First-principles data

Crystal, System, Theory, Remark, Vacuum level of the positively polarized surface relative to the negatively polarized surface [eV]
isolated slab with 5 metal-atom layers built from bulk ferroelectric Pca21 ZrO2 in the (111) orientation, "polar axis c, at +1.5% biaxial strain, with 1 × (OH⁻ added on the positive face and H⁺ added on the negative face) per 47 Å² cell", PBEsol on r2SCAN+rVV10 geometries, not checked against measurements; sensitive to the arrangement of H, 0.48